Computed values

H4Si5C2O8 in I-4 was studied in r²SCAN+rVV10, where its mean atomic volume equals 15.8 Å^3/atom. SrCu3O3 in C2/m was studied in r²SCAN, where its mean atomic volume equals 12.9 Å^3/atom.